First-principles data

Within r²SCAN with HSE06 band edges, a Ge vacancy (VGe) in α-trigermanium tetranitride (6c lattice site at (0.09, 0.83, 0.3) in reduced coordinates) (remark: further charges may be stable) is found to have a unpaired electrons (charge +2) of 0.00, a unpaired electrons (charge 0) of 0.00, a unpaired electrons (charge -1) of 1, a unpaired electrons (charge -2) of 0.00, a unpaired electrons (charge -3) of 1 and a unpaired electrons (charge -4) of 0.00. the ScMgNi (001) surface (Cmcm) (top layer half a plane of ScMgNi, then ScMgNi) was studied in r²SCAN, where its tensile surface stress averaged over directions equals 1.0 N/m. Within HSE06, Ge on As's site in K2GeAs2 (Ibam) is found to have a transition level above valence band (0/-1) of 1.02 eV and a transition level below conduction band (0/-1) of 0.56 eV. The (103) surface of Ba2NbO4 (I4/mmm) (ending in half a plane of O over O and Ba) was studied in r²SCAN, where its surface energy equals 0.97 J/m2. N incorporated on the O sublattice (NO) in Bi6TeO12 (R-3) (Wyckoff position 18f (0.04, 0.17, 0.88), at the chemical potential limit most favorable to the defect) was studied in r²SCAN+rVV10 with HSE06 band edges, where its formation energy with Fermi level in mid gap equals 3.16 eV. europium dicarbide (I4/mmm) was studied in r²SCAN, where its nearest neighbours (C–C) equals 1.27 Å and its nearest neighbours (Eu–C) equals 2.64 Å. Within r²SCAN, the CsCl-type HoAu (111) surface (top layer half a plane of Au, then Ho) is found to have a tensile surface stress averaged over directions of 1.6 N/m. Within HSE06, PbVO3Cl (Pnma) is found to have a calculated layer band gap of 3.50 eV.